compound	space group	system	theory	remark	result
tetragonal AgZrMg	P4/nmm	-	r2SCAN meta-GGA	-	formation energy -0.1 eV/atom
monoclinic NdPrSb4	C2/m	wavelength: 633, thickness: 10	r2SCAN, for the best-conducting or the mean polarisation	above a zero of ε1 at 2.06 eV that is too damped to count	energy of the lowest plasmon for the best-conducting or the mean polarisation 15.19 eV
tetragonal Be2TeSe	I-42d	-	r2SCAN+rVV10	-	lattice thermal conductivity in its best direction at 300 K by the Boltzmann equation in r2SCAN 44.75 W/(m K)
lutetium nickelate perovskite	P21/c	-	r2SCAN+U	-	calculated band gap 0.5 eV